gaseous GeMe2(OMe), name: methoxodimethylgermanium by ωB97M-V without VV10//ωB97X-D3(BJ) (remark: not checked against measurements) → rotationally averaged electronic polarisability in the static limit 11.8 Å^3
a-HfO$_{2}$ slab with 6.7 surface OH per nm², inhibitor layer of trimethoxy(propyl)silane (bound by Si(nPr)(OMe)3 + H* → SiC5H13O2* + CH4O), 1.19 nm² supercell by HSE06-D3(BJ)//r²SCAN+rVV10 (remark: r2SCAN+rVV10 missed its lab check on layers' densities and losses; one patch of a glass that a learned potential made) → reaction energy per molecule for raising the grafting density from 0 to 0.8 nm⁻² -1.19 eV, reaction energy per molecule for raising the grafting density from 0.8 to 1.7 nm⁻² -1.20 eV, reaction energy per molecule for raising the grafting density from 1.7 to 2.5 nm⁻² -0.63 eV, reaction energy per molecule for raising the grafting density from 2.5 to 3.3 nm⁻² 0.25 eV
clean (110) facet of W, reaction [CH3O3S]* + Hf(NMe2)4 → NMe2* + [CH3O3S]Hf(NMe2)3* (Hf(NMe2)4 = tetrakis(dimethylamido)hafnium) at a full inhibitor layer of methanesulfonic acid (bound by MeSO3H → CH3SO3* + ½ H2; 6.1 per nm²), at a gas pressure of 10 Pa, in a 1.48 nm² simulation cell by transition-state theory on r²SCAN+rVV10 (remark: not checked against measurements; an inhibitor lifts off the surface, over an unknown barrier; from a constrained structure, not a true saddle; includes a rearrangement of the surface; with estimated vibrations) → log10 of the first-order pre-exponential factor for reaction of the adsorbed species in s⁻¹ at 250 °C 8.5, log10[k(250 °C)/s⁻¹] for the adsorbed precursor state reacting -61.3
T-phase (P42/nmc) ZrO$_{2}$ (101) film with 2 layers of metal ions and vacuum on both sides, orientation given for a 3.6 × 3.6 × 5.2 Å bulk cell, each surface carrying 4 adsorbed H$_{2}$O per 45 Å² by one-shot HSE06 on r²SCAN+rVV10 orbitals and geometries (remark: the same calculation in r2SCAN+rVV10 missed its lab check) → surface energy per unit area (mean of both faces, relative to the crystal and free H2O at 0 K) -0.21 J m-2, ΔE$_{ads}$ per H$_{2}$O vs. the bare slab (exothermic if negative) -0.934 eV
SnO$_{2}$ (space group P42/mnm) with 1.04% of the O atoms replaced by H (5.7×10²⁰ cm⁻³), periodically doped with neutral impurities, r2SCAN cell parameters from before doping, excluding SOC by r2SCAN (remark: not checked against measurements) → Fermi energy measured from the bottom of the conduction band in the dopant-free host with as many added electrons and a uniform neutralizing background 0.900 eV
elementary step CH$_{3}$C(CH)O* + O* → CH$_{3}$C(C)O* + OH* on Co(0001) by harmonic transition-state theory on r²SCAN+rVV10//rev-vdW-DF2 (remark: the same calculation in rev-vdW-DF2 missed its lab check on barriers) → log10 of the forward rate constant in site⁻¹ s⁻¹ at 200 °C and unit coverages 0.5, log10 of the forward rate constant in site⁻¹ s⁻¹ at 300 °C and unit coverages 2.7, log10 of the forward rate constant in site⁻¹ s⁻¹ at 400 °C and unit coverages 4.3, base-10 logarithm of the per-site reverse rate constant in s⁻¹ at 300 °C and unit coverages 8.7
H$_{2}$(ads) on Ru(0001) precovered with cyclopentadienyl (Cp) groups at 1.3 per nm², surface cell area 1.59 nm² by r²SCAN+rVV10//rev-vdW-DF2 (remark: the same calculation in rev-vdW-DF2 missed its lab check on clean surfaces) → adsorbate binding energy (negative = attractive) -0.65 eV
alpha-aluminum oxide (R-3c), O$_{\mathrm{i}}$-O$_{\mathrm{i}}$ associate, charge +1, spin 1/2, about C1 symmetry, nucleus: O with 4 Al at 1.84 to 2.05 Å, 2.25 Å from the atom with the most spin by DD-PBE0 on HSE06 geometries → isotropic ¹⁷O HFCC -26.7 MHz, oxygen-17 anisotropic hyperfine constant b, defined by A∥ = a + 2b -15.3 MHz, C$_{Q}$(¹⁷O) 2.15 MHz, spin density integrated over the atom's Voronoi cell 0.083 electrons
α-quartz silica, N$_{\mathrm{O}}$-P$_{\mathrm{Si}}$ associate, charge +1, spin 1/2, about C1 symmetry, nucleus: O with 1 P at 1.53 Å and 1 Si at 1.68 Å, 2.67 Å from the atom with the most spin by HSE06 → isotropic ¹⁷O HFCC 1.61 MHz, oxygen-17 anisotropic hyperfine constant b, defined by A∥ = a + 2b -1.10 MHz, C$_{Q}$(¹⁷O) -7.45 MHz, asymmetry of the EFG tensor 0.17, spin density integrated over the atom's Voronoi cell 0.002 electrons, N$_{p}$↑ − N$_{p}$↓ in the atom's PAW sphere 0.003 electrons
polar orthorhombic (Pca21) Hf$_{0.5}$Zr$_{0.5}$O$_{2}$ with Gd on 12.5% of the cation sites and compensating vacancies on 3.12% of the O sites, (001)-oriented film at +2% biaxial strain, single Hf$_{14}$Zr$_{14}$Gd$_{4}$O$_{62}$ special quasirandom structure by r²SCAN+rVV10 (remark: not checked against measurements) → ε$_{r}$^S (static, mean) 25.8, through-thickness static dielectric constant at fixed strain 28.3, mean electronic dielectric constant 4.74, long-axis (a) static dielectric constant, strain-clamped 21.5, low-frequency dielectric constant along [010], clamped cell 27.6, low-frequency dielectric constant along [001], the polar axis, at constant strain 28.3
gas-phase dissociative ionization e⁻ + Mo(iPrCp)2H → Mo(iPrCp)H⁺ + iPrCp + 2 e⁻ by B2GP-PLYP-D3(BJ)//ωB97X-D3(BJ) (remark: not checked against measurements; a ground state's spin is unsure) → thermochemical onset at 0 K 11.40 eV
InAl$_{7}$N$_{8}$ (Cm), point defect Na$_{\mathrm{Al}}$, ordered compound, not a random alloy, Wyckoff site 2a, 4 × N at d$_{avg}$ = 1.91 Å by DD-RSH-CAM → transition level ε(−1/−2) measured from the VBM 2.33 eV, transition level ε(−1/−2) measured down from the CBM 2.89 eV
silicon, Al$_{\mathrm{Si}}$-Vac$_{\mathrm{Si}}$ associate, total magnetization (μB): 1 for q = 0, 2 for q = -1 by HISS (remark: the spin is unsure; such values missed their lab check) → PL band width W(0 K) for electron capture by the 0 state 0.11 eV, FWHM at 0 K of the luminescence from hole capture by a centre of charge -1 0.08 eV
platinum(II,IV) oxide (Pm-3n) by r²SCAN+rVV10//rev-vdW-DF2 (remark: not checked against measurements; open d shells are described poorly without a U) → free energy of formation at 200 °C from solid platinum and O$_{2}$ gas at 1 bar, with harmonic phonons -0.311 eV/atom, free energy of formation at 300 °C from solid platinum and O$_{2}$ gas at 1 bar, with harmonic phonons -0.258 eV/atom, free energy of formation at 400 °C from solid platinum and O$_{2}$ gas at 1 bar, with harmonic phonons -0.205 eV/atom
gas-phase reaction GeMe2(OMe)2 → GeMe2(OMe) + OMe by a collision-limit estimate on ωB97M(2)//PBE0-D3(BJ) (remark: not checked against measurements) → upper-limit estimate of log10(k$_{∞}$ / s⁻¹) at T = 200 °C -24.8, upper-limit estimate of log10(k$_{∞}$ / s⁻¹) at T = 300 °C -17.0, upper-limit estimate of log10(k$_{∞}$ / s⁻¹) at T = 400 °C -11.6
gaseous NbMe5⁻, doublet, anion of: pentamethylniobium by ωB97X-D3(BJ) → Hirshfeld charge on Nb 0.64 e, min. Hirshfeld charge per Me ligand -0.35 e, most positive Hirshfeld partial charge among the CH3 ligands -0.29 e, unpaired spin population on niobium from Hirshfeld analysis 0.85, minimum Hirshfeld spin population on a single methyl ligand 0.02, maximum Hirshfeld α − β electron population of any one Me ligand 0.04
product complex for the gas-phase ligand-exchange reaction TiCl$_{4}$ + Zn(C$_{2}$H$_{5}$)$_{2}$ → Ti(C$_{2}$H$_{5}$)Cl$_{3}$ + Zn(C$_{2}$H$_{5}$)Cl, 2S+1 = 1 by ωB97X-D3(BJ) → distance between the Ti and Cl atoms whose bond is broken in the reaction 2.50 Å, Ti–Cl Mayer BO (bond cleaved in the reaction) 0.58, distance between the Zn and C atoms whose bond is broken in the reaction 4.79 Å, Zn–C Mayer BO (bond cleaved in the reaction) 0.00, Ti-C bond distance (bond that forms during the reaction) 2.02 Å, Mayer bond order for the titanium–carbon bond established in the course of the reaction 1.12
zinc-blende ZnS (F-43m), point defect Sb$_{\mathrm{S}}$ by r2SCAN (remark: this charge state isn't settled) → Bader charge on Sb for defect charge state q = +2 0.12 e
H-terminated Si$_{0.5}$Ge$_{0.5}$(100)-(2×1) (one H per dimer atom), band of the Ge-H stretch of GeH bonded to Ge and two Si (2 modes per cell), cell area 1.2 nm² by rev-vdW-DF2 (remark: not checked against measurements; one random arrangement of the alloy) → IR intensity per cell from the dynamic dipole normal to the surface 29 km/mol
Hf-N cleavage by aqueous HF$_{2}$⁻ etchant on surface-oxidized Hf nitride (surface cluster model Hf(OH)$_{3}$-NHHf(OH)$_{3}$), microsolvated by 3 extra waters, 1 mol/L etchant, metal binds the entering ligand first by ωB97M-V/SMD//B3LYP-D4 (remark: this method missed its lab check; includes the metal's uptake of water; the metal may hold too few waters; forms with a further bridge, which can be much lower, were left out) → G$_{rel}$ of the reactant complex (RC) at 25 °C, with the infinitely separated reactants set to zero -150.7 kJ mol⁻¹, Gibbs free energy of the first transition state (Hf-F bond formation) relative to the separated reactants at 25 °C -136.5 kJ mol⁻¹, ΔG(separated reactants → intermediate) at 25 °C, with the bond still intact and a new ligand other than water on the metal -206.0 kJ mol⁻¹, Gibbs energy of the Hf–N cleavage transition state (TS2) at 25 °C measured from the reactants at infinite separation -151.8 kJ mol⁻¹, Gibbs free energy of the product complex relative to the separated reactants at 25 °C -264.9 kJ mol⁻¹
aqueous cleavage of the B-O bond of B(OH)2-OSi(OH)3 (a cluster model of borosilicate glass) by HF2⁻ with NH4⁺, associative route in 1 M pre-associated etchant with 3 extra explicit solvent waters by ωB97M-V/C-PCM//B3LYP-D4 (remark: this method missed its lab check) → Δ‡G at 25 °C (greatest increase from the reactants or any preceding local minimum) 45.7 kJ mol⁻¹, log10 of the Eyring rate constant per bond (s⁻¹) at 25 °C and 1 M preassociated etchant 4.8
AlN(10-10), with one NH2 on each top Al and one H on each top N, after adsorbing 8.6 HF per nm², 0.93 nm² cell by HSE06//r²SCAN+rVV10 (remark: a rebuilt layer, which a real surface needn't reach) → VBM of the upper half of the slab vs. vacuum -5.86 eV, conduction band edge of the slab's upper half on the absolute (vacuum) scale -0.82 eV
gaseous CoMe(CO)2, name: dicarbonyl(methyl)cobalt by binary-encounter-Bethe (BEB) theory on Hartree-Fock orbitals with an ωB97M-V threshold (remark: not checked against measurements; its ionization threshold is unsure; Hartree-Fock's electronic state may differ from DFT's) → total electron-impact ionization cross section at 70 eV 10.4 Å², total electron-impact ionization cross section at 100 eV 10.7 Å², total electron-impact ionization cross section at 200 eV 9.33 Å², total electron-impact ionization cross section at 500 eV 6.00 Å², total electron-impact ionization cross section at 1000 eV 3.79 Å²
boron nitride (F-43m), antiphase boundary with (110) as its boundary plane, after in-plane rigid-body translation from the ideal structure, free electron concentration 2×10²⁰ cm⁻³ by r2SCAN → expansion normal to the fault plane 0.072 Å
(2H)_O in low-density a-InGaZnO$_{4}$ (density 5.53 g/cm³), per-site values, averaged by HISS + transition-state theory with r²SCAN prefactors (remark: a learned potential made the glass; not checked against measurements) → lg of the lowest-barrier 2 metal–H → metal–H + hydroxyl rate in s⁻¹, 0 charge state, 100 °C -11.6, lg of the lowest-barrier 2 metal–H → metal–H + hydroxyl rate in s⁻¹, 0 charge state, 250 °C -4.6, lg of the lowest-barrier 2 metal–H → metal–H + hydroxyl rate in s⁻¹, 0 charge state, 400 °C -0.5
clean (111) facet of Cu, reaction tBuCOOH → O2CtBu* + H* (by O-H scission; tBuCOOH = pivalic acid), 0.88 nm² supercell by r²SCAN+rVV10 (remark: this method missed its lab check on barriers) → activation barrier from the adsorbed state 0.65 eV, transition-state energy referenced to the reactants at infinite separation -0.18 eV
Cl substitution for W at the (114)[1-10] symmetric tilt GB in C11b-type WSi$_{2}$, optimal segregation site, A = 0.82 nm² per solute atom by r2SCAN → shortest Cl-Si distance from the solute 2.16 Å, shortest Cl-W distance from the solute 2.46 Å, net Bader charge of the Cl solute -0.91 e, Voronoi volume of the Cl solute 16.4 Å^3
the aqueous cleavage of the Si-N bond of Si(OSiH3)2(OH)-NHSiH3 (a cluster model of silicon oxynitride) by acid hydrolysis with H3O⁺, 3 further explicit waters, etchant at 1 mol/L, associative path by ωB97M-V/SMD//B3LYP-D4 (remark: this method missed its lab check) → G$_{rel}$ of the reactant complex (RC) at 25 °C, with the infinitely separated reactants set to zero 32.4 kJ mol⁻¹, Gibbs free energy of the first transition state (Si-O bond formation) relative to the separated reactants at 25 °C 47.6 kJ mol⁻¹, ΔG(separated reactants → intermediate adduct) at 25 °C 29.4 kJ mol⁻¹, ΔG‡ of the second TS (Si–N scission with H transfer, 25 °C) measured from the separated reactants 45.9 kJ mol⁻¹, Gibbs free energy of the product complex relative to the separated reactants at 25 °C -26.4 kJ mol⁻¹
Ta(HF)(NH)F(ads) → Ta(NH)F(ads) + HF(ads) on ε-TaN(10-11) (N termination) by harmonic transition-state theory on optB88-vdW//rev-vdW-DF2 (remark: the same calculation in rev-vdW-DF2 missed its lab check on barriers; freeing the products takes more than this barrier; a reactant or product has no intact minimum) → log10(k$_{f}$/s⁻¹) at 200 °C 8.6, log10(k$_{f}$/s⁻¹) at 300 °C 9.5, log10(k$_{f}$/s⁻¹) at 400 °C 10.1
the gas-phase dissociative ionization e⁻ + Hhfac → CF3C(OH)CC(O)CF3 + H⁺ + 2 e⁻, parent molecule: hexafluoroacetylacetone (enol) by PBE0-D3(BJ)//ωB97X-D3(BJ) → thermochemical onset at 0 K 18.58 eV
baddeleyite-type (P21/c) HfO$_{2}$ with 12.5% W substitution and 6.25% charge-compensating vacancies, both as a share of cation sites, fully relaxed Hf$_{26}$W$_{4}$O$_{64}$ supercell, one special quasi-random structure by r2SCAN (remark: not checked against measurements) → minimum pseudocubic lattice parameter 5.109 Å, length of the middle pseudocubic axis 5.149 Å, max(a$_{pc}$, b$_{pc}$, c$_{pc}$) 5.306 Å
the gas-phase reaction cyclo[C(CH3)CH2CH2CH2CH] → cyclo[C(CH3)CH2CH2CHCH] + H by a collision-limit estimate on PBE0-D3(BJ) with Lindemann falloff (remark: not checked against measurements) → common logarithm of an upper bound to k in s⁻¹ at 300 °C, N$_{2}$ bath gas at 100 Pa -13.3